1. a-SiO2-coated a-InGaZnO4 (model structure 2), In atom (bonded to 5 O at 2.06 to 2.25 Å; 2.8 Å from the defect's centre; 0.3 Å into the amorphous SiO2 from the interface) at a Ga vacancy with added H (charge +2; spin moment 2 μB; 2.2 Å into the amorphous InGaZnO4 from the interface) in a stack: HSE06 (remark: one small model of the interface; includes a wider rearrangement of the stack; atoms move off their sites) ground-state intrinsic atomic orbital (IAO) charge on the indium atom 1.33 e